First-principles data

When L10 AuCu in P4/mmm is calculated with EAM (force field) (remark: doubtful: it relaxed to a cell whose proportions differ from the given one's by over 8%; without LO-TO splitting), the highest optical phonon frequency at Γ is 196 1/cm. When tetragonal lutetium iron aluminum oxide Lu$_2$FeAlO$_6$ in I4/m is calculated with SevenNet-0 (machine-learned potential) (remark: not the ground state; without LO-TO splitting), the highest optical phonon frequency at Γ is 788 1/cm. We ran PET-OMAD-S (machine-learned potential) on cubic bismuth scandium hydride BiScH$_6$ in Fm$\bar{3}$m (remark: without LO-TO splitting) and found that its highest optical phonon frequency at Γ is 1593 1/cm. When monoclinic SnSiGe in Cm (+1.6% biaxial strain in the (100) plane) is calculated with DFT-PBE (remark: without LO-TO splitting), the highest optical phonon frequency at Γ is 368 1/cm. When tetragonal hafnium zirconium oxide HfZrO$_4$ in P$\bar{4}$m2 (+0.8% uniaxial strain along [110]) is calculated with DFT-PBE (remark: without LO-TO splitting), the highest optical phonon frequency at Γ is 634 1/cm. We ran r2SCAN+rVV10 on a two-dimensional crystal of aluminum nitride AlN (+1.6% biaxial strain in its plane) (remark: without LO-TO splitting) and found that its highest optical phonon frequency at Γ is 833 1/cm. We ran PET-MAD-S 1.6 (machine-learned potential) on trigonal Ba$_2$SbNbS$_6$ in P$\bar{3}$m1 (remark: without LO-TO splitting) and found that its highest optical phonon frequency at Γ is 362 1/cm. When Na2SeO in P-6m2 is calculated with SevenNet-0 (machine-learned potential) (remark: without LO-TO splitting), the highest optical phonon frequency at Γ is 790 1/cm. When rhombohedral In$_2$TeSe in R3m is calculated with PBE+D3(BJ) (remark: without LO-TO splitting), the highest optical phonon frequency at Γ is 209 1/cm. We ran PBE+D3(BJ) on monoclinic tin chloride SnCl$_4$ in C2/c (remark: without LO-TO splitting) and found that its highest optical phonon frequency at Γ is 354 1/cm. We ran PET-OMAD-S (machine-learned potential) on hexagonal Ge$_3$Si in P$\bar{6}$m2 (remark: without LO-TO splitting) and found that its highest optical phonon frequency at Γ is 443 1/cm. We ran MACE-MPA-0 (machine-learned potential) on gamma-TiH in P42/mmc (+2.4% biaxial strain in the (001) plane) (remark: without LO-TO splitting) and found that its highest optical phonon frequency at Γ is 1411 1/cm.